First-principles data

monoclinic Sr₂VO₉As₂ (space group Cc) by r2SCAN+U shifted to the HSE06 gap => photon energy hν at the 1 per micron onset of direct absorption 4.47 eV, calculated absorption onset energy minus bandgap 1.23 eV, photon energy hν at the 10 per micron onset of direct absorption 5.46 eV, α_direct at λ = 589 nm 0.00 per μm, ideal solar cell efficiency η (thickness L = 0.5 μm, direct absorption) 0.7 %
CaMgAmNbO6 (space group Pc) by r2SCAN shifted to the HSE06 gap => photon energy hν at the 1 per micron onset of direct absorption 3.24 eV, calculated absorption onset energy minus bandgap 0.18 eV, photon energy hν at the 10 per micron onset of direct absorption 3.35 eV, α_direct at λ = 589 nm 0.00 per μm, ideal solar cell efficiency η (thickness L = 0.5 μm, direct absorption) 2.3 %
orthorhombic CeLa₃O₄Cl₄ (space group Pmm2) by r2SCAN+U shifted to the HSE06 gap => photon energy hν at the 1 per micron onset of direct absorption 5.69 eV, calculated absorption onset energy minus bandgap 2.16 eV, photon energy hν at the 10 per micron onset of direct absorption 7.35 eV, α_direct at λ = 589 nm 0.00 per μm, ideal solar cell efficiency η (thickness L = 0.5 μm, direct absorption) 0.0 %
MgCoO2 (space group P21/m) by r2SCAN+U shifted to the HSE06 gap => photon energy hν at the 1 per micron onset of direct absorption 4.35 eV, calculated absorption onset energy minus bandgap 0.34 eV, photon energy hν at the 10 per micron onset of direct absorption 4.62 eV, α_direct at λ = 589 nm 0.00 per μm, ideal solar cell efficiency η (thickness L = 0.5 μm, direct absorption) 0.0 %
CuSO4·5H2O (space group P-1) by r2SCAN+rVV10 shifted to the HSE06 gap => photon energy hν at the 1 per micron onset of direct absorption 4.58 eV, calculated absorption onset energy minus bandgap 0.01 eV, photon energy hν at the 10 per micron onset of direct absorption 6.91 eV, α_direct at λ = 589 nm 0.00 per μm, ideal solar cell efficiency η (thickness L = 0.5 μm, direct absorption) 0.0 %
tetragonal ZnRa₂F₆ (space group I4/mmm) by r2SCAN shifted to the HSE06 gap => photon energy hν at the 1 per micron onset of direct absorption 7.68 eV, calculated absorption onset energy minus bandgap 0.61 eV, photon energy hν at the 10 per micron onset of direct absorption 8.32 eV, α_direct at λ = 589 nm 0.00 per μm, ideal solar cell efficiency η (thickness L = 0.5 μm, direct absorption) 0.0 %
KHC4O4F2 (space group Pbcm) by r2SCAN+rVV10 shifted to the HSE06 gap => photon energy hν at the 1 per micron onset of direct absorption 4.71 eV, calculated absorption onset energy minus bandgap 0.33 eV, photon energy hν at the 10 per micron onset of direct absorption 4.81 eV, α_direct at λ = 589 nm 0.00 per μm, ideal solar cell efficiency η (thickness L = 0.5 μm, direct absorption) 0.0 %
hexagonal RbAs₄O₆F (space group P6/mmm) by r2SCAN+rVV10 shifted to the HSE06 gap => photon energy hν at the 1 per micron onset of direct absorption 4.83 eV, calculated absorption onset energy minus bandgap 0.18 eV, photon energy hν at the 10 per micron onset of direct absorption 4.85 eV, α_direct at λ = 589 nm 0.00 per μm, ideal solar cell efficiency η (thickness L = 0.5 μm, direct absorption) 0.0 %
monoclinic NaNb₂O₈As (space group P2₁/c) by r2SCAN shifted to the HSE06 gap => photon energy hν at the 1 per micron onset of direct absorption 4.49 eV, calculated absorption onset energy minus bandgap 0.04 eV, photon energy hν at the 10 per micron onset of direct absorption 4.97 eV, α_direct at λ = 589 nm 0.00 per μm, ideal solar cell efficiency η (thickness L = 0.5 μm, direct absorption) 0.0 %
Ba3AlF9 (space group Pnma) by r2SCAN shifted to the HSE06 gap => photon energy hν at the 1 per micron onset of direct absorption 9.35 eV, calculated absorption onset energy minus bandgap 0.40 eV, photon energy hν at the 10 per micron onset of direct absorption 10.15 eV, α_direct at λ = 589 nm 0.00 per μm, ideal solar cell efficiency η (thickness L = 0.5 μm, direct absorption) 0.0 %
K3GaH6 (space group Cmc21) by r2SCAN shifted to the HSE06 gap => photon energy hν at the 1 per micron onset of direct absorption 4.59 eV, calculated absorption onset energy minus bandgap 0.16 eV, photon energy hν at the 10 per micron onset of direct absorption 4.86 eV, α_direct at λ = 589 nm 0.00 per μm, ideal solar cell efficiency η (thickness L = 0.5 μm, direct absorption) 0.0 %
Ca3Gd4O9 (space group R3) by r2SCAN shifted to the HSE06 gap => photon energy hν at the 1 per micron onset of direct absorption 5.34 eV, calculated absorption onset energy minus bandgap 0.13 eV, photon energy hν at the 10 per micron onset of direct absorption 6.01 eV, α_direct at λ = 589 nm 0.00 per μm, ideal solar cell efficiency η (thickness L = 0.5 μm, direct absorption) 0.0 %
monoclinic TlP₂IO₈ (space group C2/m) by r2SCAN shifted to the HSE06 gap => photon energy hν at the 1 per micron onset of direct absorption 3.64 eV, calculated absorption onset energy minus bandgap 0.10 eV, photon energy hν at the 10 per micron onset of direct absorption 3.82 eV, α_direct at λ = 589 nm 0.00 per μm, ideal solar cell efficiency η (thickness L = 0.5 μm, direct absorption) 0.7 %
Li3PO4 (space group Pnma) by r2SCAN shifted to the HSE06 gap => photon energy hν at the 1 per micron onset of direct absorption 8.74 eV, calculated absorption onset energy minus bandgap 0.87 eV, photon energy hν at the 10 per micron onset of direct absorption 9.24 eV, α_direct at λ = 589 nm 0.00 per μm, ideal solar cell efficiency η (thickness L = 0.5 μm, direct absorption) 0.0 %
monoclinic RbFrAt₂O₆ (space group Pm) by r2SCAN shifted to the HSE06 gap => photon energy hν at the 1 per micron onset of direct absorption 3.07 eV, calculated absorption onset energy minus bandgap 0.07 eV, photon energy hν at the 10 per micron onset of direct absorption 3.69 eV, α_direct at λ = 589 nm 0.00 per μm, ideal solar cell efficiency η (thickness L = 0.5 μm, direct absorption) 3.9 %
rhombohedral SmNa₂KI₆ (space group R3) by r2SCAN+rVV10 shifted to the HSE06 gap (remark: 4f levels left out) => photon energy hν at the 1 per micron onset of direct absorption 4.46 eV, calculated absorption onset energy minus bandgap 0.07 eV, photon energy hν at the 10 per micron onset of direct absorption 4.48 eV, α_direct at λ = 589 nm 0.00 per μm, ideal solar cell efficiency η (thickness L = 0.5 μm, direct absorption) 0.0 %